compound; symmetry; system; theory; remark; result
substitutional Zn on the Ta site in amorphous TaC; -; mean over sites; PBEsol on r2SCAN geometries; "not checked against measurements; a learned potential made the glass; only 1 site gave a value; sites were chosen for an easy hop of the host's atom"; jump barrier into an adjacent tantalum vacancy 1.19 eV
bare TiN(100) surface; -; "reaction [C5H7O2]* + Ru(chd)(CO)3 → [C5H7O2]Ru(chd)(CO)2* + CO (Ru(chd)(CO)3 = tricarbonyl(1,3-cyclohexadiene)ruthenium) at a full inhibitor layer of acetylacetone (enol) (bound by Hacac → C5H7O2* + ½ H2; 3.4 per nm²), less one molecule per cell,, 1.78 nm² cell, gas at 10 Pa"; transition-state theory on optB88-vdW//r2SCAN+rVV10; "not checked against measurements; from a constrained structure, not a true saddle; its electronic state is in doubt; with estimated vibrations"; log10 of the rate constant from the adsorbed state in s⁻¹ at 250 °C -9.7
fluorite-type CoSi2; -; -; RPBE; not checked against measurements; "total Fermi surface area, summed over both spins 32.2 Å⁻²; mean Fermi velocity v_F 7.55 ×10⁵ m/s; Fermi-level DOS per atom 0.357 states/(eV atom)"
aqueous conversion of [Zn(HPO4)(H2O)5] (octahedral, singlet, ligand bound by 1 phosphoryl O, protonated at phosphoryl O) to [Zn(HPO4)(H2O)4] (trigonal bipyramidal, singlet, ligand bound by 1 phosphoryl O, protonated at phosphoryl O); -; "balanced by liquid water; ligand, in any protonation state: phosphate"; ωB97M-V/SMD//B3LYP-D4 with no outer waters; not checked against measurements; ΔG⦵ at 25 °C 8.4 kJ mol⁻¹
cubic Y2O3; Ia-3; Ni on Y's site, in its lowest form at each charge; HSEsol; not checked against measurements; "lowest diagonal component of the elastic dipole tensor in its principal axes, for charge state +1 and a Fermi level at the valence band edge (positive if it swells the crystal) -20.1 eV; intermediate principal value of the elastic dipole tensor (positive = expansive) for charge state +1, Fermi level at the VBM -20.1 eV; largest elastic dipole eigenvalue at charge +1, Fermi energy at the valence-band maximum (positive if the lattice expands) -16.5 eV"
bare Rh(111); -; "C atom (in CH3; bonded to 3 H, and to 2 Rh of the surface) of reacted SiMe3Cl (split into C2H6Si (on Rh), CH3 (on Rh) and Cl (on Rh)), coverage 1.01 per nm²"; RPBE ΔSCF on r2SCAN+rVV10 geometries; "its lab check passed, but had no case like this; other products may be lower"; C 1s core-level binding energy relative to E_F (calibrated against one experimental peak) 283.91 eV
gas-phase ion-pair formation e⁻ + PH2(NEtMe) → PH(NEtMe)⁺ + H⁻ + e⁻; -; -; r2SCAN-D4//ωB97X-D3(BJ); not checked against measurements; thermochemical threshold at 0 K 8.97 eV
amorphous InGaZnO4 (cooled at 270 K/ps); -; "In atom (neighbours O at 2.06, 2.07, 2.28, 2.29 and 2.40 Å; nearest metal Ga at 3.21 Å; 1.85 Å from the defect) at an O vacancy (charge +2; the missing O was bonded to 1 In, 1 Ga and 1 Zn; nearest metals In at 1.9 Å, Zn at 2.0 Å, Ga at 2.5 Å, Ga at 3.1 Å and Ga at 3.3 Å)"; HSE06 ΔSCF on r2SCAN geometries; "not checked against measurements; a learned potential made the glass; without the cell's charged background, about 0.2 eV higher per unit of positive charge"; ΔBE(In 3d) relative to the In mean in the defect-free film 0.39 eV
tin on the zinc site near the interface of a-Al2O3 on a-InGaZn4O7; -; 0.3 Å into the amorphous InGaZn4O7 from interface 1; HSE06 hybrid DFT; "one site in one model; a metastable level; the glass itself may hold the carrier; this method missed its lab check"; +1/0 CTL referenced to the VBM of amorphous InGaZn4O7 2.27 eV
V_O defect in the interface region of a-HfO2 on a-Al2O3; -; 0.9 Å into the amorphous HfO2 from interface 1, total charge 0, reaction: among the atoms of the O vacancy + H2, a step that breaks Hf-H, Hf-H and Al-H and forms Hf-H, Hf-H and Al-H; r2SCAN+rVV10 + transition-state theory with a kT/h prefactor; "one path at one site in one model; a more direct path may be much lower; not checked against measurements"; "log10 of the ZPE-corrected forward rate constant in s⁻¹ at 125 °C -10.2; log10 of the ZPE-corrected forward rate constant in s⁻¹ at 400 °C -0.5; log10 of the backward rate constant in s⁻¹, including ZPE correction, at 125 °C -10.2; log10 of the backward rate constant in s⁻¹, including ZPE correction, at 400 °C -0.5"
the reaction CHCC* → CHC* + C* on Mo(111); -; -; harmonic transition-state theory on RPBE//rev-vdW-DF2; -; "log10 of the rate constant of the forward reaction in s⁻¹ at 200 °C 1.7; log10 of the rate constant of the forward reaction in s⁻¹ at 300 °C 3.6; log10 of the rate constant of the forward reaction in s⁻¹ at 400 °C 5.0; log10 of the site-normalized backward rate constant in s⁻¹ at unit coverages, 300 °C 2.6"
(0001) face of hexagonal-phase La2O3 after hydroxylation, with OH at an areal density of 10.0 nm⁻²; -; "surface O atom (bonded to H and 2 La, and to Hf of the adsorbate; level with the adsorbate-free surface's top heavy atom) beside the adsorbed product of the step O-H* + O-Hf(NMe2)3* → (O)2Hf(NMe2)2* + HNMe2 (earlier: Hf(NMe2)4 binds at O-H and loses NMe2 as HNMe2), coverage 0.83 per nm²"; r2SCAN+rVV10; "one of several forms of this termination; the surface is metastable, as it has a lower form; the product may have lower forms"; "r(O-H) 0.96 Å; smallest bonded O–La distance 2.55 Å; longest O–La bond length 2.56 Å; O–Hf bond length to the adsorbate 2.22 Å"